Crystal; Symmetry; Functional; Calculated smallest direct gap [eV]
SrAlSnH; P3m1, trigonal; hybrid DFT (HSE06); 1.63
Zn4BeO5; I-4, tetragonal; hybrid DFT (HSE06); 3.20
K2NaCl3; P-3m1, trigonal; hybrid DFT (HSE06); 6.52
CsZnAs; Cmce, orthorhombic; hybrid DFT (HSE06); 1.49
TlGe2SbSe6; P1, triclinic; hybrid DFT (HSE06); 2.10
Sr4ON2; C2/m, monoclinic; hybrid DFT (HSE06); 0.68
RbVNF3; P4mm, tetragonal; hybrid DFT (HSE06); 3.25
BaNH; R3m, rhombohedral; hybrid DFT (HSE06); 2.47